{"compound": "Sc2CoAl4Si2", "space_group": "I4/mmm", "method": "r2SCAN meta-GGA", "computed VBM–CBM gap [eV]": 0.0}
{"compound": "trigonal CsNaZrCl6", "space_group": "P-31c", "method": "HSE06 hybrid DFT", "computed VBM–CBM gap [eV]": 5.2}
{"compound": "cubic NaH", "space_group": "Pm-3m", "method": "HSE06 hybrid DFT", "computed VBM–CBM gap [eV]": 1.9}
{"compound": "C12H10N2O", "space_group": "Pc", "method": "HSE06 hybrid DFT", "computed VBM–CBM gap [eV]": 3.6}